When CsWCl6 (R-3, #148) is calculated with DFT-HSE06, the theoretical direct gap Eg^dir is 1.48 eV.